First-principles data

## Al2HfO5 (Cmcm), (100) surface, ending in Al2HfO5 over Al2HfO5, from the bulk band edges
hybrid DFT (HSE06) results
ionization potential: 7.12 eV

## O5 Ta1 V1(1 0 0) (P4/n, no. 85), top layer O, then O and TaVO, from the bulk band edges
DFT (r2SCAN) results
ionization potential: 8.09 eV